{"formula": "hexagonal Li2MoN2", "sg": "P63/mmc", "xc": "PET-OMat, on slabs that it relaxed and DFT didn't", "average surface energy of the equilibrium crystal shape from slabs relaxed only with a machine-learning potential [J/m²]": 0.19, "A_hkl/A_total of the dominant {hkl} form in the Wulff construction (MLIP-only slab relaxation) [%]": 91, "flatness of the Wulff construction from ML-relaxed slabs without DFT relaxation": 18.12, "elongation of the equilibrium crystal shape from slabs relaxed only with a machine-learning interatomic potential": 1, "Wulff particle sphericity Ψ (slabs relaxed by MLFF only)": 0.32}
{"formula": "HfPtSn", "sg": "F-43m", "xc": "r2SCAN", "theoretical VBM–CBM gap [eV]": 1.05}
{"formula": "orthorhombic NiGe", "sg": "Pnma", "xc": "PBEsol", "volumetric mass density [g/cm³]": 8.32, "density of states at the Fermi energy [per eV per atom]": 0.29}
{"formula": "orthorhombic TiGeSb", "sg": "Pnma", "case": "compare: structure", "xc": "LDA against the same structure", "E − E_ref (LDA, ref: lower-energy structure in the trial report) [meV per atom]": 46}
{"formula": "CaZnSi", "sg": "P63/mmc", "xc": "PBEsol", "magnetization M [Bohr magnetons per atom]": 0.00}
{"formula": "monoclinic GaSbF8", "sg": "C2/m", "xc": "r2SCAN", "volume [A^3/atom]": 13.2}
{"formula": "tetragonal SrLa2Cu2O6", "sg": "I4/mmm", "xc": "r2SCAN", "magnetization M [Bohr magnetons per atom]": 0.00}
{"formula": "CuI, doped with 10^17.9 cm⁻³ Li, grown at 280 °C with anion share 0.8", "xc": "VASP (PBEsol with hybrid band edges)", "log10 hole carrier concentration (cm-3)": 19.00, "acceptor ionisation energy [eV]": 0.150, "log10 of the compensating charge concentration in cm⁻³": 17.39}
{"formula": "10^17.6 cm⁻³ As-doped CdTe from growth at 500 °C and anion share 0.1", "xc": "VASP (PBEsol with hybrid band edges)", "remark": "in holes, at the solubility limit", "log10 of the doping limit in cm⁻³": 16.68}
{"formula": "Hg-doped InP (2×10¹⁶ cm⁻³) under +0.6% strain", "xc": "VASP (r2SCAN)", "dopant ionization energy [meV]": 61.6, "⟨r²⟩^(1/2) [nm]": 1.80, "dopant freeze-out temperature [K]": 155}
{"formula": "rammelsbergite (NiAs2)", "sg": "Pnnm", "xc": "PBE", "formation energy per atom [eV per atom]": -0.26}
{"formula": "−2%-strained AlN/GaN heterojunction with a 14 ML barrier, a top contact of TiC and In incorporated in channel plane 5", "xc": "Our DFT code (LDA)", "remark": "planes in order from the GaN", "sheet carrier density [10¹²/cm²]": 20.0, "mean value of the barrier height [eV]": 2.41, "min. buckling of a nitride atomic layer [angstrom]": 0.58, "depth of the 2DEG [angstrom]": 9.90, "energy spacing of the quantised sub-bands [eV]": 0.946}
{"formula": "triclinic potassium orthogermanate", "sg": "P-1", "xc": "HSE06", "theoretical lowest direct bandgap [eV]": 4.60}
{"formula": "tetragonal Mo4As", "sg": "P4/nmm", "xc": "r2SCAN", "formation energy per atom [eV per atom]": -0.02}
{"formula": "tr6-calcium disilicide", "case": "face: (0 0 1)", "xc": "r2SCAN", "surface energy γ of the (001) face with its energetically favored termination [J/m²]": 1.08, "work function of the most stable (001) termination [eV]": 4.64}
{"formula": "CdCl2-type cadmium bromide", "xc": "r2SCAN+rVV10", "theoretical lowest direct bandgap [eV]": 3.57, "experiment": "band gap 4.47 eV"}